Computed values

With PBE+D3(BJ), we obtain for potassium hexachloroniobate(V) (KNbCl6) (F-43m) (+0.8% biaxial strain in the (001) plane) a theoretical density of 2.413 g cm⁻³, an avg. NN distance rNN of 2.503 Å, a minimum distance from K to its nearest neighbors of 3.464 Å and a longest K–neighbour distance in the first coordination sphere of 3.498 Å.
Calculations on HfVSe4 (P2/m) with PBE+D3(BJ) yield a theoretical density of 7.044 g cm⁻³, an avg. NN distance rNN of 2.549 Å, a lattice constant a of 5.927 Å, a cell parameter along the b axis of 3.533 Å, a cell parameter along the c axis of 6.140 Å and a β (conventional cell) of 90.10 degrees.
With PBE, we obtain for Ga3PAs2 (Imm2) a theoretical density of 4.754 g cm⁻³, an avg. NN distance rNN of 2.421 Å, a lattice constant a of 4.005 Å, a cell parameter along the b axis of 12.01 Å, a cell parameter along the c axis of 5.662 Å and a ⟨dNN⟩ (Ga site, 4-fold coordination) of 2.453 Å.
With PBEsol, we obtain for zinc-blende AlP (F-43m) (-2% biaxial strain in the (001) plane) a theoretical density of 2.402 g cm⁻³, an avg. NN distance rNN of 2.353 Å, a minimum distance from P to its nearest neighbors of 2.353 Å, a longest P–neighbour distance in the first coordination sphere of 2.353 Å and a relative change in the (001) interplanar spacing of 2.013 %. As measured, unstrained AlP (cubic, F-43m) has a density of 2.4 g/cm³ (300 K).
Calculations on SnZnS2 (P4/mmm) with r2SCAN yield a theoretical density of 5.072 g cm⁻³, an avg. NN distance rNN of 2.718 Å, a lattice constant a of 3.867 Å, a cell parameter along the c axis of 5.435 Å and a ⟨dNN⟩ (Zn site, 6-fold coordination) of 2.729 Å.
Calculations on CoPtAl2 (P4/mmm) with PBE yield a theoretical density of 9.676 g cm⁻³, an avg. NN distance rNN of 2.546 Å, a lattice constant a of 2.999 Å, a cell parameter along the c axis of 5.877 Å and a ⟨dNN⟩ (Pt site, 8-fold coordination) of 2.653 Å.
With PBEsol, we obtain for NaCl-type cesium bromide a theoretical density of 3.784 g cm⁻³, an avg. NN distance rNN of 3.601 Å, a lattice constant a of 7.202 Å and a ⟨dNN⟩ (Br site, 6-fold coordination) of 3.601 Å. Experiment gives it a = 7.23 Å (β, rock-salt). Experiment gives CsBr (CsCl structure, Pm-3m) a density of 4.45 g/cm³ (293 K, X-ray).
With PBEsol, we obtain for cesium tin(IV) iodide (Cs2SnI6) (Fm-3m) (+1% uniaxial strain along [001]) a theoretical density of 4.932 g cm⁻³, an avg. NN distance rNN of 3.137 Å, a minimum distance from Sn to its nearest neighbors of 2.870 Å, a longest Sn–neighbour distance in the first coordination sphere of 2.874 Å and an average lateral strain of -0.397 %.